First-principles data

According to GGA-PBEsol, HfSiSe (space group P4/nmm) (ε$_{biax}$ = +2% in the (001) plane) has a ⟨σ$_{∥}$⟩ (tension positive) of 4.644 GPa. At the GGA-PBE level, Nd$_{2}$SbO$_{2}$ (space group I4/mmm) (ε$_{biax}$ = -2% in the (110) plane) (remark: doubtful: the cell may not be fully relaxed) shows a ⟨σ$_{∥}$⟩ (tension positive) of -2.238 GPa. According to PBE+D3(BJ), CuBiSe$_{2}$ (space group Pmmn) (+2.4% (010) biaxial strain, out-of-plane dimension fixed) (remark: doubtful) has a ⟨σ$_{∥}$⟩ (tension positive) of 3.374 GPa. At the GGA-PBE level, rhombohedral Sb (space group R-3m) (+2.25% biaxial strain in the (11-20) plane, other dimensions held) shows a ⟨σ$_{∥}$⟩ (tension positive) of 1.578 GPa. According to GGA-PBEsol, Cu$_{4}$Mn$_{4}$PAs$_{3}$ (space group Amm2) (ε$_{biax}$ = -2% in the (001) plane) (remark: not the ground state; doubtful) has a ⟨σ$_{∥}$⟩ (tension positive) of -2.295 GPa. At the GGA-PBEsol level, SiGe (space group Cm) (+3.6% (001) biaxial strain, out-of-plane dimension fixed) shows a ⟨σ$_{∥}$⟩ (tension positive) of 6.072 GPa. At the GGA-PBE level, Ge$_{3}$Si$_{3}$N$_{8}$ (space group R3) (ε$_{biax}$ = -3.6% in the (0001) plane) shows a ⟨σ$_{∥}$⟩ (tension positive) of -19.53 GPa. At the rev-vdW-DF2 level, Nb$_{3}$MoSe$_{8}$ (space group Pmm2) (ε$_{biax}$ = +1.5% in the (010) plane) shows a ⟨σ$_{∥}$⟩ (tension positive) of 2.504 GPa.